DFT results

When Sc2LuAlO6 (P-6m2) (+3% uniaxial strain along [0001]) is calculated with DFT (PBEsol), the strain energy per atom is 6.355 meV/atom and the uniaxial stress σ (positive in tension) is 5.989 GPa.